Calculated properties

Calculations on CuSb2Xe2F16 (P2_1/c) with r²SCAN+rVV10 yield a m(Cu) of 0.78 Bohr magnetons.
With DFT (r2SCAN), we obtain for CaHfB2O6 (R-3) a hydrostatic pressure coefficient of the energy gap of 14.1 meV/GPa, a theoretical volumetric deformation potential of the energy gap of -1.67 eV, a theoretical hydrostatic deformation potential of the lowest direct gap (dE/d ln V) of -1.67 eV and a hydrostatic bulk modulus of 118 GPa.
With DFT (r2SCAN), we obtain for SmNbO4 (C2/c) an elastic stiffness constant C11 of 214 GPa, an elastic stiffness constant C12 of 66.2 GPa, an elastic stiffness constant C13 of 138 GPa, an elastic stiffness constant C22 of 214 GPa, an elastic stiffness constant C23 of 99.0 GPa and an elastic stiffness constant C33 of 273 GPa.
Calculations on InBa2SbS5 (Cmc2_1) with hybrid DFT (HSE06) yield a theoretical E_gap of 1.93 eV.
With DFT (r2SCAN), we obtain for Ta2Mo2C3 (C2/m) an elastic stiffness constant C46 of -13.6 GPa.
With r²SCAN shifted to the HSE06 gap, we obtain for monoclinic ReTlO4 an energy at which direct absorption first reaches 1 per micrometre of 4.26 eV, a theoretical absorption onset energy minus bandgap of 0.00 eV, an energy at which direct absorption first reaches 10 per micrometre of 4.28 eV, a direct absorption coefficient at 589 nm of 0.00 per μm and a η_max of an ideal 0.5 μm thick solar cell (direct transitions only) of 0.0 %.
With r²SCAN+U, we obtain for KCr(CO3)(PO4) (P21) a total magnetic moment per atom of 0.18 μB/atom.
With DFT (r2SCAN), we obtain for Ir6MnMo (P4/mmm) a mean Mo Bader volume of 11.3 Å3, a mean Mn Bader volume of 9.2 Å3 and a mean Ir Bader volume of 15.6 Å3.